First-principles data

r²SCAN gives Ba<sub>3</sub>Al<sub>3</sub>N<sub>5</sub> (No. 198) a heat of formation of -1.05 eV per atom. PBEsol gives DyRhZn<sub>2</sub>(311) surface (No. 225) an E<sub>vac</sub> − E<sub>F</sub> of 3.36 eV. Boltzmann equation in the hybrid HSE06 predicts that MgGeN<sub>2</sub> (No. 29) has a relative coherence contribution to the lattice thermal conductivity at 300 K (BTE, HSE06) of 0.94 %, a HSE06 Boltzmann-transport lattice thermal conductivity anisotropy (highest/lowest direction) at 300 K of 1.12, a κ<sub>L</sub> along the lowest-κ<sub>L</sub> direction (HSE06, 300 K) of 44.9 W/(m·K), an average phonon linewidth as a percentage of frequency at 300 K from a BTE calculation at the HSE06 level of 0.40 % and a HSE06-BTE ⟨κ<sub>l</sub>⟩ at 300 K of 48.39 W/(m·K). r2SCAN+rVV10 predicts that YI<sub>2</sub>(101) surface (No. 139) has a surface energy σ of 0.28 J/m^2.